| Formula | Space group | Theory | N(EF) [per eV per atom] |
|---|---|---|---|
| Co5Ir | P-62m | r²SCAN | 0.74 |
| Ti-Pd-In compound Ti₂Pd₃In₂ | R3̄m, no. 166 | r²SCAN | 0.48 |
| U₂PuN₃ (uranium plutonium nitride) | Immm, no. 71 | r²SCAN | 0.63 |
| ZrCoGe₃ (zirconium cobalt germanide) | Cmmm, no. 65 | r²SCAN | 0.30 |